Simulation summary

Q: What does RPBE//rev-vdW-DF2 give for the reaction CNH2* → CNH* + H* on Co/Si-terminated CoSi(100)?
A: The activation energy from the adsorbed reactant is 0.87 eV.

Q: What does optB88-vdW//rev-vdW-DF2 give for the H-elimination step cyclo[CCCH(O)CHCH]* → cyclo[CCCCH(O)CH]* + H* on an Ru(10-15) slab (remark: the same calculation in rev-vdW-DF2 missed its lab check)?
A: The activation energy from the adsorbed reactant is 0.85 eV.